r2SCAN with the RPA's correction run on C2 N3 Ti8 (C2/m), V_N× center finished: RPA-corrected nitrogen vacancy formation energy = 4.12 eV
r2SCAN with the RPA's correction run on Ca3SbN (Pm-3m), neutral N vacancy finished: RPA-corrected nitrogen vacancy formation energy = 3.34 eV
r2SCAN with the RPA's correction run on Al1 In2 N3 (Cmc2_1), V_N× center finished: RPA-corrected nitrogen vacancy formation energy = 2.05 eV
r2SCAN with the RPA's correction run on beta-TaON, V_N× center finished: RPA-corrected nitrogen vacancy formation energy = 2.95 eV
r2SCAN with the RPA's correction run on Ca3GaN3 (P63/m), neutral N vacancy finished: RPA-corrected nitrogen vacancy formation energy = 1.89 eV
r2SCAN with the RPA's correction run on Mg2 N2 Sr1 (P-3m1), V_N× center finished: RPA-corrected nitrogen vacancy formation energy = 4.26 eV